Within HSE06 on r2SCAN geometries, an In atom (bonded to 5 O; 3.77 Å from the defect) at an O vacancy (charge +2; the missing O was bonded to 2 In and 1 Ga; nearest metals In at 2.6 Å, In at 2.6 Å, Zn at 2.8 Å, In at 2.9 Å and Ga at 3.1 Å) in amorphous InGaZnO4 generated with a cooling rate of 270 K/ps (remark: such values missed their lab check, which had only other elements; a learned potential made the glass) is found to have a ¹¹⁵In quadrupole coupling C_Q (eQV_zz/h) of 111 MHz.